Calculated properties

AgCuIn₈Ni₂ in P422 / optPBE-vdW / formation energy 0.0 eV/atom
Fe₅Pb in Cmmm / PBEsol / formation energy 0.3 eV/atom
Al₂GaGeIrSc₃Sn in Ima2 / PET-OMat-S (machine-learned potential) / formation energy -0.8 eV/atom
FeHf₂KO₆ in Amm2 / PBEsol (remark: not the ground state) / formation energy -2.5 eV/atom
BiPdSn in R3m / PBEsol / formation energy -0.2 eV/atom
ordered Sn₁.₅Si₀.₅Pb in P3m1 / PET-OMAD-S (machine-learned potential) / formation energy 0.2 eV/atom
CoV3P4 in Pm / PBEsol / formation energy -0.8 eV/atom
Ca₆La in R-3 / PBEsol / formation energy 0.1 eV/atom
MgO₇Si₂Ti in C2 / LDA (remark: doubtful: it includes the strain energy of another functional's geometry) / formation energy -3.2 eV/atom
GaIr₂W in P4/mmm / r2SCAN-L / formation energy -0.4 eV/atom
B₄Co₂Ta in Immm / BLYP / formation energy -0.4 eV/atom
CaNi2AlIn in I-4m2 / HSE06 (remark: doubtful: it includes the strain energy of another functional's geometry) / formation energy -0.3 eV/atom
NbRu in P4/nmm / r2SCAN / formation energy -0.1 eV/atom
BeIn5O8 in F-43m / PBEsol / formation energy -1.6 eV/atom
InPd₂Zn in P6₃/mmc / RPA@r2SCAN (remark: doubtful: it includes the strain energy of another functional's geometry) / formation energy -0.4 eV/atom
Y3Cu3SeS5 in P31m / PET-OMat-S (machine-learned potential) / formation energy -1.4 eV/atom
Ag₄Sn in C2/m / optB86b-vdW (remark: doubtful: it includes the strain energy of another functional's geometry) / formation energy 0.0 eV/atom
AgNbRu₂ in P4/mmm / LAK (remark: doubtful: it includes the strain energy of another functional's geometry) / formation energy 0.2 eV/atom
1T-TiTe2 in P-3m1 / r2SCAN+D3(BJ) / formation energy -0.8 eV/atom; vs measured: formation enthalpy -50.9 kcal/mol, or -0.736 eV/atom
CTa₂ in I4/mcm / PBEsol / formation energy -0.2 eV/atom; vs measured: CTa2 (P-3m1): formation enthalpy -47.2 kcal/mol (298 K)
F₂GaH₄Sc in I4/mmm / SevenNet-0 (machine-learned potential) / formation energy -1.1 eV/atom
Ir₂O₇Sb₂ in Fd-3m / r2SCAN / formation energy -1.1 eV/atom
USn in P4/mmm / PBEsol / formation energy 0.1 eV/atom
HgSe₅Sn₄ in I4/mmm / WC (remark: doubtful: it includes the strain energy of another functional's geometry) / formation energy -0.4 eV/atom
Co₁₆FeMn in C2/m / MACE-MPA-0 (machine-learned potential) / formation energy 0.0 eV/atom
C₁₀H₄Bi₂S₂ in P2₁/c / r2SCAN+D4 / formation energy 0.4 eV/atom
AgBaNaS₄Ti in I-4 / SCAN+rVV10 / formation energy -1.5 eV/atom
CaCu₆Ge₂ in P4/mmm / r2SCAN / formation energy -0.2 eV/atom
WRuCoAl9 in R3 / SOGGA (remark: doubtful: it includes the strain energy of another functional's geometry) / formation energy -0.2 eV/atom
CaPt4O8 in R-3m / PBEsol / formation energy -0.8 eV/atom
SrAg3 in Pmmn / SOGGA / formation energy -0.1 eV/atom
Co₃CuMo₃ in R3m / N12 (remark: doubtful: it includes the strain energy of another functional's geometry) / formation energy 0.3 eV/atom